* TiNi2Si2 (I4/mmm): DFT (r2SCAN) calculated density 5.776 g/cm³, mean nearest-neighbor separation 2.347 Å, unit-cell parameter a 3.591 Å, unit-cell edge length c 9.871 Å, average distance from the Ti site to its 16 nearest neighbors 2.916 Å